Calculated properties

DFT (r2SCAN) run on W3Nb2MoRu3Ni3 [P-1] finished: mass density = 12.83 g/cm³, mean nearest-neighbour distance = 2.681 Å, cell parameter a = 5.409 Å, cell parameter along the b axis = 5.426 Å, c = 6.657 Å, mean interatomic distance between molybdenum and its 12 nearest neighbouring atoms = 2.700 Å
DFT (r2SCAN) run on Ca₂NiPdIn₄ [Amm2, no. 38] finished: mass density = 6.636 g/cm³, mean nearest-neighbour distance = 2.757 Å, cell parameter a = 7.706 Å, cell parameter along the b axis = 4.382 Å, c = 10.44 Å, average distance from the Pd site to its 9 nearest neighbors = 2.888 Å
r2SCAN+rVV10 run on ordered CuGaS₁.₅Se₀.₅ [Cm, no. 8] finished: mass density = 4.986 g/cm³, mean nearest-neighbour distance = 2.282 Å, cell parameter a = 11.85 Å, cell parameter along the b axis = 3.721 Å, c = 6.702 Å, β angle of the conventional unit cell = 95.39 deg
DFT (r2SCAN) run on NiIr2 [P-3m1] finished: mass density = 18.61 g/cm³, mean nearest-neighbour distance = 2.577 Å, cell parameter a = 2.680 Å, c = 6.356 Å, average distance from the Ni site to its 12 nearest neighbors = 2.628 Å